First-principles data

Task: estimate the r2SCAN result for Zn₅Ni₅Sr₂ (Pmmm).
Answer: mean Bader charge (Sr) 1.31 e, mean Bader charge (Ni) -0.43 e and mean Bader charge (Zn) -0.10 e

Task: estimate the r2SCAN result for kotoite-type cadmium orthoborate.
Answer: field gradient Vzz (B) 2.82 ×10²¹ V/m², field gradient's asymmetry (B) 0.04, quadrupole coupling size (B) 2.76 MHz and highest NQR line (B) 1.38 MHz

Task: estimate the r2SCAN result for SrYAgS3 (Cmcm).
Answer: energy above hull 29 meV/atom, cohesive energy 4.79 eV/atom and density 4.56 g/cm³

Q: What does r²SCAN+rVV10 give for Bi₃Ba₉N₂ (P-3m1)?
A: The shear modulus is 17.7 GPa, the Young's modulus is 44.1 GPa, the Poisson ratio is 0.24, the density is 6.27 g/cm³, the hydrostatic bulk modulus is 28.7 GPa and the universal anisotropy index is 0.03.

Task: estimate the r2SCAN result for Ti₈PdSi₂Bi₄ (I-42m).
Answer: field gradient Vzz (Ti) -1.91 ×10²¹ V/m², field gradient's asymmetry (Ti) 0.88, quadrupole coupling size (Ti) 11.4 MHz, highest NQR line (Ti) 2.24 MHz, field gradient Vzz (Pd) -0.15 ×10²¹ V/m² and field gradient's asymmetry (Pd) 0.00

Q: What does r2SCAN give for Pd₂ScSb (Pmmn)?
A: The interband ε2 (3 eV) is 13 and the interband ε2 (5 eV) is 11.

Task: estimate the r2SCAN result for Al₂Ag₃Mg (P6₃/mmc).
Answer: resistivity times mean free path along worst axis 11.7 ×10⁻¹⁶ Ω m²

Q: What does r²SCAN+rVV10 give for MnTeSe4 (C2/m)?
A: The formation energy is -0.30 eV/atom.

Q: What does r2SCAN give for Sn₂CuPd₆ (P4₂/mnm)?
A: The elastic constant (C11) is 255 GPa, the elastic constant (C12) is 105 GPa, the elastic constant (C13) is 138 GPa, the elastic constant (C33) is 209 GPa, the elastic constant (C44) is 45.6 GPa and the elastic constant (C66) is 19.8 GPa.

Q: What does r2SCAN give for Ca₄SiSb (P4/mmm)?
A: The colour CIELAB (L*) is 62, the colour CIELAB (a*) is -2, the colour CIELAB (b*) is -4 and the colour CIELAB (C*) is 4.

Task: estimate the r²SCAN+rVV10 result for CdAgYCl₆ (P-31c).
Answer: distance to the next valence band 0.00 eV

Task: estimate the r2SCAN result for Zr₂BaF₁₁ (Ibam).
Answer: plasma frequency 0.52 eV, rms Fermi velocity 0.46 ×10⁵ m/s, resistivity times mean free path 93.4 ×10⁻¹⁶ Ω m², lowest plasma frequency 0.21 eV, highest plasma frequency 0.77 eV and resistivity times mean free path along best axis 47.9 ×10⁻¹⁶ Ω m²

Q: What does r2SCAN give for SnZn₄Au₃Ba₂ (P-4m2)?
A: The mean Bader basin volume (Ba) is 26.2 Å³, the mean Bader basin volume (Au) is 28.4 Å³, the mean Bader basin volume (Zn) is 17.0 Å³ and the mean Bader basin volume (Sn) is 27.0 Å³.

Task: estimate the r2SCAN result for Zn₄AuCa₅ (P4/mmm).
Answer: wavelength (dip in reflectance) 600 nm and reflectance (dip in reflectance) 42 %

Q: What does r²SCAN+U give for USrTlCl₆ (P-31c)?
A: The formation energy is -2.18 eV/atom.

Q: What does r2SCAN give for PtMgLiGe (F-43m)?
A: The absorption of a small sphere in water (400 to 700 nm) is 23 μm²/μm³ and the absorption of a small sphere in water (700 to 1350 nm) is 7.2 μm²/μm³.